First-principles data

ZnGeO3 (space group R3c) (on the lattice of ZnSnO3) was studied in TPSS (remark: doubtful), where its hole effective mass mh* harmonically averaged over directions equals 2.229 m_0.
rhombohedral LiPt2S3 (space group R-3m) was studied in GGA-PBEsol, where its hole effective mass mh* harmonically averaged over directions equals 0.726 m_0, its Hill shear modulus equals 14.62 GPa, its VRH-averaged elastic modulus E equals 39.93 GPa, its C11 equals 115.0 GPa and its C12 equals 44.85 GPa.
monoclinic Ga5AlP5As (space group Cm) (+1% isotropic strain within the (001) plane) was studied in vdW-DF2, where its hole effective mass mh* harmonically averaged over directions equals 0.236 m_0.
Within optB86b-vdW, a sheet of In4TeSeS2 is found to have a hole effective mass mh* harmonically averaged over directions of 0.275 m_0.